Calculated properties

Within PBEsol, the Si-terminated fluorite CoSi2(111) / 7 atomic planes of N-terminated rock-salt TaN(111) / Si-terminated fluorite CoSi2(111) junction (lowest layer named first, shared in-plane supercell holding 9:13:9 surface cells, peak strain 0.4%, angle between close-packed rows across the lower interface 14°, across the upper 14°, metal on both sides oriented alike) (remark: the same calculation in r2SCAN missed its lab check; an idealized interface; a layer is distorted or partly rebuilt; this functional has a lower form; counted to the lower form of the bare face) is found to have a work of adhesion between the lower CoSi2 and the TaN of 0.87 J/m² and an interfacial work of adhesion, TaN to upper CoSi2 of 0.74 J/m². the fcc Ir(111) / 7 atomic planes of hcp Ru(0001) / fcc Ir(111) junction (listed from the bottom up, strained by up to 0.4%, close-packed rows parallel, the two leads twinned) was studied in RPBE (remark: the same calculation in r2SCAN missed its lab check; an idealized interface), where its interfacial adhesion energy between the Ru and the upper Ir equals 4.63 J/m². Within PBEsol, the C11b WSi2(110)/TaN(111)/C11b WSi2(110) junction with 7 atomic layers of N-terminated rock-salt TaN (stacking sequence from the bottom, 3:7:3 surface-cell match, coherency strain at most 3.4%, relative azimuthal rotation of close-packed rows between neighbours 19° then 19°) (remark: the same calculation in r2SCAN missed its lab check; an idealized interface; a lower structure may exist; a layer is distorted or partly rebuilt; counted to the lower form of the bare face) is found to have a work of adhesion between the lower WSi2 and the TaN of 2.21 J/m² and an interfacial work of adhesion, TaN to upper WSi2 of 1.74 J/m². Within RPBE, the bcc Mo(110) / 4 atomic planes of W2N (fcc metal with ordered N in half of its octahedral holes)(001) / bcc Mo(110) junction (stacking sequence from the bottom, 8:3:8 surface-cell match, coherency strain at most 2.6%, relative azimuthal rotation of close-packed rows between neighbours 8° then 8°) (remark: the same calculation in r2SCAN missed its lab check; an idealized interface; a layer is distorted or partly rebuilt; a lower structure may exist) is found to have a W_adh between the lower Mo slab and W2N of 4.04 J/m². the fcc Ag(111) / bcc W(110) junction (stacking listed from the bottom, 14:15 coincidence supercell, up to 1.6% strain, close-packed rows aligned) was studied in RPBE (remark: the same calculation in r2SCAN missed its lab check; an idealized interface), where its W_adh, W on Ag equals 2.06 J/m².